{"formula": "BiGa2Sb3Te9", "case": "freestanding sheet", "xc": "revTPSS", "remark": "doubtful", "ionization energy [eV]": 5.0}
{"formula": "In6Se5S", "case": "sheet", "xc": "PBE+D3(BJ)", "remark": "doubtful", "ionization energy [eV]": 5.8}
{"formula": "Sc2Te3 (scandium(III) telluride)", "case": "freestanding sheet", "xc": "DFT (LDA)", "ionization energy [eV]": 5.4}
{"formula": "TiZrHfSe6", "case": "freestanding sheet", "xc": "DFT-HSE06", "remark": "doubtful: the step to a band edge, which was taken from another method's bands, may not hold here", "ionization energy [eV]": 5.7}
{"formula": "AsSbSeTe2", "case": "sheet", "xc": "DFT-PBE", "remark": "doubtful", "ionization energy [eV]": 4.7}
{"formula": "InS (indium monosulfide)", "case": "freestanding sheet", "xc": "PBEsol+D3", "ionization energy [eV]": 6.4}
{"formula": "Sn2TiS3Se3", "case": "freestanding sheet, uniaxial strain of +1% parallel to the shortest primitive vector, no Poisson relaxation", "xc": "DFT-HSE06", "remark": "doubtful", "ionization energy [eV]": 6.6}
{"formula": "GeSe (germanium monoselenide)", "case": "freestanding sheet, +2% equibiaxial in-plane strain", "xc": "DFT (LDA)", "ionization energy [eV]": 4.7}
{"formula": "MoTe4Br", "case": "freestanding sheet, +1% in-plane uniaxial strain perpendicular to the shortest lattice vector", "xc": "DFT-PBE", "ionization energy [eV]": 4.9}
{"formula": "GaInTe2", "case": "freestanding sheet", "xc": "r2SCAN+rVV10", "remark": "doubtful", "ionization energy [eV]": 5.6}
{"formula": "ScSbSeSTe", "case": "freestanding sheet", "xc": "DFT-PBE", "remark": "doubtful", "ionization energy [eV]": 6.1}
{"formula": "GaCuBr4", "case": "freestanding sheet", "xc": "DFT-PBE", "ionization energy [eV]": 5.2}
{"formula": "SnHf3S8", "case": "freestanding sheet", "xc": "DFT-HSE06", "ionization energy [eV]": 7.1}
{"formula": "InB2N3", "case": "freestanding sheet, +3% in-plane uniaxial strain perpendicular to the shortest lattice vector", "xc": "LAK", "ionization energy [eV]": 5.3}
{"formula": "BiSnSbTe4", "case": "freestanding sheet", "xc": "DFT-PBEsol", "ionization energy [eV]": 5.0}
{"formula": "PbSb2Te4", "case": "freestanding sheet", "xc": "DFT-PBE", "ionization energy [eV]": 5.1}